{"formula": "AlPO4", "sg": "I-4", "case": "Ge incorporated on the Al sublattice, substituted fraction x = 1/5", "xc": "r2SCAN+rVV10", "substitution energy E_sub [eV]": 6.7}